Computed values

| Compound | Symmetry | System | Theory | Result |
|---|---|---|---|---|
| hexagonal Mg3Y3ZnSi2 | P-62m, #189 | - | DFT (PBEsol) | elastic constant C33 121.2 GPa; elastic constant C44 74.15 GPa; Poisson's ratio (Hill average) 0.199; longitudinal speed of sound in a polycrystal 5.979 km/s; transverse speed of sound in a polycrystal 3.664 km/s; elastic Debye temperature 436.6 K |
| hexagonal YScCTe | P6_3mc, #186 | - | DFT (PBEsol) | elastic constant C33 182.3 GPa; elastic constant C44 72.87 GPa; Poisson's ratio (Hill average) 0.255; longitudinal speed of sound in a polycrystal 5.537 km/s; transverse speed of sound in a polycrystal 3.175 km/s; elastic Debye temperature 389.6 K |
| MgZrBi | P4/nmm | - | r2SCAN meta-GGA | elastic constant C33 139.2 GPa; elastic constant C44 32.56 GPa; Poisson's ratio (Hill average) 0.264; longitudinal speed of sound in a polycrystal 3.989 km/s; transverse speed of sound in a polycrystal 2.259 km/s; elastic Debye temperature 258.0 K |
| Mg4Sn2STe5 | P3m1 | - | DFT (PBEsol) | elastic constant C33 79.88 GPa; elastic constant C44 33.82 GPa; Poisson's ratio (Hill average) 0.271; longitudinal speed of sound in a polycrystal 4.066 km/s; transverse speed of sound in a polycrystal 2.280 km/s; elastic Debye temperature 254.1 K |
| In2CN2O2 | P63/mmc | - | DFT (PBEsol) | elastic constant C33 224.9 GPa; elastic constant C44 13.18 GPa; Poisson's ratio (Hill average) 0.434; longitudinal speed of sound in a polycrystal 5.396 km/s; transverse speed of sound in a polycrystal 1.843 km/s; elastic Debye temperature 269.0 K |
| GeBr2 | P-3m1 | - | DFT-LDA | elastic constant C33 26.88 GPa; elastic constant C44 8.18 GPa; Poisson's ratio (Hill average) 0.280 |
| tetragonal ScZr4TiSn4 | P4/m, #83 | - | r2SCAN meta-GGA | elastic constant C33 151.7 GPa; elastic constant C44 81.64 GPa; Poisson's ratio (Hill average) 0.258; longitudinal speed of sound in a polycrystal 5.209 km/s; transverse speed of sound in a polycrystal 2.974 km/s; elastic Debye temperature 348.6 K |
| hexagonal Li6AsP | P-6m2, #187 | - | DFT-LDA | elastic constant C33 107.9 GPa; elastic constant C44 25.30 GPa; Poisson's ratio (Hill average) 0.167; longitudinal speed of sound in a polycrystal 6.508 km/s; transverse speed of sound in a polycrystal 4.116 km/s; elastic Debye temperature 552.8 K |
| LaLiCdAs2 | P3m1 | - | HSE06 hybrid DFT | elastic constant C33 107.6 GPa; elastic constant C44 38.86 GPa; Poisson's ratio (Hill average) 0.233; longitudinal speed of sound in a polycrystal 4.457 km/s; transverse speed of sound in a polycrystal 2.630 km/s; elastic Debye temperature 300.9 K |
| rhombohedral Zn3Al2O6 | R3m, #160 | - | DFT (PBEsol) | elastic constant C33 325.9 GPa; elastic constant C44 49.40 GPa; Poisson's ratio (Hill average) 0.358; longitudinal speed of sound in a polycrystal 7.084 km/s; transverse speed of sound in a polycrystal 3.328 km/s; elastic Debye temperature 509.8 K |
| rhombohedral Ba2SbBr | R-3m, #166 | using the Ba2BiBr cell parameters | r2SCAN meta-GGA | elastic constant C33 22.72 GPa; elastic constant C44 14.01 GPa; Poisson's ratio (Hill average) 0.245; longitudinal speed of sound in a polycrystal 2.839 km/s; transverse speed of sound in a polycrystal 1.650 km/s; elastic Debye temperature 154.9 K |
| tetragonal In2GaBAs4 | I-42m, #121 | - | r2SCAN meta-GGA | elastic constant C33 122.6 GPa; elastic constant C44 53.41 GPa; Poisson's ratio (Hill average) 0.255; Vickers hardness (empirical estimate) 6.468 GPa; longitudinal speed of sound in a polycrystal 4.840 km/s; transverse speed of sound in a polycrystal 2.776 km/s |
| K2TeAt6 | I4/m | - | DFT (PBEsol) | elastic constant C33 25.02 GPa; elastic constant C44 3.18 GPa; Poisson's ratio (Hill average) 0.356; longitudinal speed of sound in a polycrystal 1.845 km/s; transverse speed of sound in a polycrystal 0.873 km/s; elastic Debye temperature 83.39 K |
| trigonal CaZrSeO6 | P312, #149 | using the CaZrTeO6 cell parameters | r2SCAN meta-GGA | elastic constant C33 91.27 GPa; elastic constant C44 31.93 GPa; Poisson's ratio (Hill average) 0.265; longitudinal speed of sound in a polycrystal 5.872 km/s; transverse speed of sound in a polycrystal 3.320 km/s; elastic Debye temperature 459.2 K |
| trigonal TaNbInC | P-3m1, #164 | - | DFT (PBEsol) | elastic constant C33 298.4 GPa; elastic constant C44 116.8 GPa; Poisson's ratio (Hill average) 0.248; longitudinal speed of sound in a polycrystal 5.487 km/s; transverse speed of sound in a polycrystal 3.177 km/s; elastic Debye temperature 422.1 K |
| tetragonal LiAgAl2Se4 | I-4, #82 | - | DFT (PBEsol) | elastic constant C33 60.98 GPa; elastic constant C44 24.83 GPa; Poisson's ratio (Hill average) 0.337; longitudinal speed of sound in a polycrystal 4.112 km/s; transverse speed of sound in a polycrystal 2.041 km/s; elastic Debye temperature 238.3 K |